DFT results

orthorhombic CuCd2O3 (Immm, #71), +0.5% biaxial strain in the (100) plane / PBEsol / longest distance from Cu to its first shell of neighbours 1.943 Å / strain normal to the (100) plane -0.427 %
monoclinic Al4CuPtIr2 (Pm, #6), +1% uniaxial strain along [100] / PBE / longest distance from Cu to its first shell of neighbours 2.900 Å / mean transverse strain -0.377 %
monoclinic WCu2S2Se2 (P2, #3), +4.5% uniaxial strain along [010] / rev-vdW-DF2 / longest distance from Cu to its first shell of neighbours 2.888 Å
triclinic Mn2CuLiO4 (P-1, #2), -3.6% biaxial strain in the (001) plane / PBE (remark: doubtful: the cells may differ in a second way, such as a distortion that only some of them made, so their differences needn't come from the stated change) / longest distance from Cu to its first shell of neighbours 1.834 Å / strain normal to the (001) plane 0.232 %
monoclinic Cu2Ni3Co2 (Cm, #8), +0.8% uniaxial strain along [001] / PBEsol / longest distance from Cu to its first shell of neighbours 2.562 Å / mean transverse strain -0.278 %
monoclinic Sn2AuCu3Ag2 (Pm, #6), -0.5% biaxial strain in the (001) plane / LDA / longest distance from Cu to its first shell of neighbours 2.996 Å / strain normal to the (001) plane 0.705 %
monoclinic Al7Cu (C2/m, #12), at 3 GPa / PBEsol / longest distance from Cu to its first shell of neighbours 2.779 Å / change in volume -3.045 %
La4AgAuCu2Se8 (P2), -1.5% uniaxial strain along [010] / PBEsol / longest distance from Cu to its first shell of neighbours 2.412 Å / mean transverse strain 0.537 %
orthorhombic CuBaF4 (Cmc21, #36) / PBEsol / longest distance from Cu to its first shell of neighbours 2.159 Å
orthorhombic Sn2Cu3Co3 (Pmm2, #25) / PBEsol / longest distance from Cu to its first shell of neighbours 2.878 Å
AgCuSnSe3 (Cm), +1.5% uniaxial strain along [100] / PBEsol / longest distance from Cu to its first shell of neighbours 2.428 Å / mean transverse strain -0.476 %
monoclinic Sn4CuAu3 (C2/m, #12), -1% biaxial strain in the (001) plane / PBE / longest distance from Cu to its first shell of neighbours 2.889 Å / strain normal to the (001) plane 1.241 %
orthorhombic Cu3Co (Cmmm, #65), +3% biaxial strain in the (001) plane / PBEsol / longest distance from Cu to its first shell of neighbours 2.596 Å / strain normal to the (001) plane -1.704 %
orthorhombic Sn2CoCu5 (Pmm2, #25) / PBE / longest distance from Cu to its first shell of neighbours 3.055 Å
monoclinic Cu7InO4 (C2/m, #12), -2% biaxial strain in the (001) plane / r2SCAN / longest distance from Cu to its first shell of neighbours 1.848 Å
CuCo2AlO4 (C2/m), at 3 GPa / PBE / longest distance from Cu to its first shell of neighbours 1.906 Å / change in volume -1.691 %
orthorhombic CuPd3 (Cmmm, #65), -1.6% biaxial strain in the (001) plane / PBEsol / longest distance from Cu to its first shell of neighbours 2.753 Å / strain normal to the (001) plane 1.750 %
orthorhombic Sn2CuAg5 (Pmm2, #25), -3% uniaxial strain along [100] / r2SCAN / longest distance from Cu to its first shell of neighbours 3.046 Å / mean transverse strain 1.298 %
monoclinic Cu2H2OS (Pm, #6), +0.8% biaxial strain in the (001) plane / PBE / longest distance from Cu to its first shell of neighbours 2.351 Å / strain normal to the (001) plane -1.298 %
orthorhombic CdGaCu (Pmmm, #47), -2.25% biaxial strain in the (001) plane / PBEsol / longest distance from Cu to its first shell of neighbours 2.711 Å
monoclinic Sn2NiCu2Ag3 (Pm, #6), -1.5% biaxial strain in the (001) plane / PBE / longest distance from Cu to its first shell of neighbours 3.119 Å / strain normal to the (001) plane 2.178 %
monoclinic Sn2InCuAg4 (Pm, #6), -2% biaxial strain in the (010) plane / r2SCAN / longest distance from Cu to its first shell of neighbours 3.380 Å / strain normal to the (010) plane 2.390 %
orthorhombic SnCuAg2 (Pmm2, #25), -0.5% uniaxial strain along [001] / r2SCAN / longest distance from Cu to its first shell of neighbours 3.017 Å / mean transverse strain 0.193 %
monoclinic CuVBr2F (P2/m, #10), at 10 GPa / r2SCAN / longest distance from Cu to its first shell of neighbours 2.477 Å / change in volume -14.05 %
orthorhombic TaCu3As2I2 (Cmm2, #35) / PBEsol (remark: doubtful) / longest distance from Cu to its first shell of neighbours 3.041 Å
příbramite (CuSbSe2) (Pnma, #62), +3% biaxial strain in the (001) plane / r2SCAN / longest distance from Cu to its first shell of neighbours 2.442 Å / strain normal to the (001) plane -2.894 %
orthorhombic CuCaOS (Pmmm, #47), at 4.5 GPa / PBE / longest distance from Cu to its first shell of neighbours 2.186 Å / change in volume -5.784 %
orthorhombic Cu8NiPt3 (Pmmm, #47), +1.5% uniaxial strain along [100] / PBEsol / longest distance from Cu to its first shell of neighbours 2.614 Å / mean transverse strain -0.600 %
monoclinic Al3CuNi2 (Pm, #6), -0.75% biaxial strain in the (100) plane / PBEsol / longest distance from Cu to its first shell of neighbours 2.769 Å / strain normal to the (100) plane 0.913 %
monoclinic Zn3CuO4 (C2/m, #12), -1.5% biaxial strain in the (001) plane / LDA / longest distance from Cu to its first shell of neighbours 1.964 Å / strain normal to the (001) plane 1.750 %
orthorhombic Al5Cu3 (Pmm2, #25), -1.5% uniaxial strain along [001] / PBE / longest distance from Cu to its first shell of neighbours 2.884 Å / mean transverse strain 0.674 %
NiCu3 (C2/m), +2.25% biaxial strain in the (001) plane / PBEsol / longest distance from Cu to its first shell of neighbours 2.573 Å / strain normal to the (001) plane -2.775 %